Simulation summary

formula	space group	system	theory	remark	surface energy per unit area [J/m²]
(110) Pd3NbZr4 surface	P4/mmm	12.0 Å film	LDA	doubtful: it includes the strain energy of another functional's geometry	1.96
(11-20) Zn4MgS3Te2 surface	R3m	4.0 Å film	HSE03	doubtful: it includes the strain energy of another functional's geometry	0.17
(10-10) α-uranium trioxide surface	P-3m1	19.5 Å film	r²SCAN+D3(BJ)	-	0.89
(110) GaPtZrLi surface	F-43m	8.9 Å film	HSE12	doubtful: it includes the strain energy of another functional's geometry	1.88
(100) Zr5Sc4 surface	I4/mmm	9.5 Å film	PBEsol	-	1.69
(010) GaInAs2 surface	Pmc2_1	21.6 Å film	PBEsol	-	0.53
(110) Ga2ZnIr3 surface	P4/mmm	8.5 Å film	r2SCAN	-	1.84
(110) CuSbTe surface	Pnma	8.2 Å film	MACE-MPA-0 (machine-learned potential)	-	0.37
MgIr2O6	P42/mnm	(001) surface, 4.6 Å film	HSE06	doubtful: it includes the strain energy of another functional's geometry	3.22
(100) Co2Sc2Si surface	Immm	5.6 Å film	MACE-MPA-0 (machine-learned potential)	-	1.79
(110) Ga4Zn2Ag5 surface	C2/m	9.0 Å film	LDA	doubtful: it includes the strain energy of another functional's geometry	1.02
(100) Sn2Al2Ba3 surface	Immm	11.4 Å film	r2SCAN	-	0.78